Calculations on t-phase HfO2 (space group P42/nmc) with 12.5 cation% Ti (polar-phase (111) in-plane lattice, ε∥ = 0%, this phase in its lowest-energy epitaxial orientation, single quasirandom Hf28Ti4O64 supercell) with LDA (remark: the same calculation in r2SCAN+rVV10 missed its lab check; the tetragonal cell is distorted, and is tetragonal only on average) yield a total energy relative to the ferroelectric orthorhombic (Pca2_1) film of 37.3 meV per formula unit.